Simulation summary

Crystal; System; Method; Remark; Result
net deposition reaction HfF₄ (g) + 4 SiH₄ (g) -> HfSi₂ (s) + 2 SiF₂ (g) + 8 H₂ (g); -; rev-vdW-DF2; this method missed its lab check, putting depositions too far uphill; "electronic reaction energy 2.07 eV; reaction free energy with each gas at 1 bar (200 °C) -0.92 eV; reaction free energy with each gas at 1 bar (300 °C) -1.48 eV; reaction free energy with each gas at 1 bar (400 °C) -2.05 eV"
amorphous In-Ga-Zn oxide (In:Ga:Zn = 2:1:1); "Ga atom (bonded to 4 O; 3.46 Å from the defect) at an O vacancy (charge +2; the missing O was bonded to 3 In and 1 Zn; nearest metals In at 2.2 Å, In at 2.4 Å, In at 2.4 Å, Zn at 2.9 Å and Ga at 3.5 Å)"; LAK on r²SCAN geometries; "such values missed their lab check; a learned potential made the glass; includes a lasting rearrangement of the glass"; quadrupole coupling C_Q of ⁷¹Ga 18.4 MHz
Sn in place of one Ti atom 3.8 Å below the Si/Ti-terminated Ti5Si3(0001) surface; -; rev-vdW-DF2; -; "height of Sn above the clean surface's top atoms -3.75 Å; displacement of Sn from the lattice site 0.10 Å; distance from Sn to the nearest Ti 2.63 Å; distance from Sn to the nearest Si 2.72 Å; Bader charge of Sn -0.15 e; largest displacement of a host atom 0.17 Å"
the aqueous cleavage of the Al-N bond of Al(NH2)2(NH3)-NHAl(NH2)2(NH3) (a cluster model of AlN) by HF with H3O⁺; 3 further explicit waters, etchant at 1 mol/L, its parts already together, a path on which the metal first binds the new group; LC-ωPBE-D3(BJ)/SMD//B3LYP-D4; "this method missed its lab check; includes the metal's uptake of water; the metal may hold too few waters; forms with a further bridge, which can be much lower, were left out"; "Gibbs energy of the reactant complex relative to the separated reactants (25 °C) -435.7 kJ/mol; Gibbs energy of the first transition state relative to the separated reactants (Al-F forms, 25 °C) -395.3 kJ/mol; Gibbs energy of the intermediate relative to the separated reactants (with the bond whole and a new group other than water on the metal, 25 °C) -463.8 kJ/mol; Gibbs energy of the second transition state relative to the separated reactants (Al-N breaks, 25 °C) -385.2 kJ/mol; Gibbs energy of the product complex relative to the separated reactants (25 °C) -487.7 kJ/mol"
the transition state of the gas-phase ligand exchange MoF5 + Al(N(CH3)2)3 → Mo(N(CH3)2)F4 + Al(N(CH3)2)2F; doublet path, step 2 of 2; ωB97X-D3(BJ); -; "magnitude of the imaginary frequency 80 cm-1; total Hirshfeld charge on the first reactant's atoms -0.15 e; net spin population on the first reactant's atoms 0.97"
amorphous Ga-Zn mixed oxide with a molar Ga-to-Zn ratio of 1:5; "Zn atom (bonded to 4 O; 3.75 Å from the defect) at an O vacancy holding two H (charge +2; as one H on metal and a hydroxyl; the missing O was bonded to 2 Ga and 1 Zn; nearest metals Ga at 1.7 Å, Zn at 2.0 Å, Ga at 2.9 Å, Zn at 3.0 Å and Ga at 3.3 Å)"; DFT-r2SCAN; "such values missed their lab check; a learned potential made the glass"; "quadrupole coupling C_Q of ⁶⁷Zn 28.6 MHz; field-gradient asymmetry η 0.37"
a-Si₂N₂O with 1.7 NH₂/nm², 3.4 OH/nm² and 3.4 NH/nm²; recoil ejection of O from the surface, T = 0 K, cell area A = 1.18 nm², E_recoil = 17.06 eV, outward and ⊥ surface, O bound to 2 substrate Si atoms, height −2.79 Å relative to the topmost atom, single trajectory; r²SCAN molecular dynamics; a learned potential made the glass; "greatest force pulling the O back 10.40 eV/Å; rise of the O at the greatest force 1.42 Å; angle of its flight from the normal (as the O comes clear) 20 degrees; kinetic energy of its lateral motion (as the O comes clear) 0.26 eV; kinetic energy of the slab (as the O comes clear) 2.85 eV; largest displacement in the slab (as the O comes clear) 1.91 Å"
reaction Rh(cyclo[CH2CH2CHCHCH2CHCHCH])(Cp)* → Rh(Cp)* + cyclo[CH2CH2CHCHCH2CHCHCH]* on Rh(100); -; harmonic transition-state theory on optB88-vdW//rev-vdW-DF2; "the same calculation in rev-vdW-DF2 missed its lab check on barriers; close to its periodic image, so may depend on the cell's size; DFT didn't follow the whole path; an earlier saddle may be higher"; log10 of the backward rate constant in s⁻¹ (300 °C, per site at unit coverages) 2.4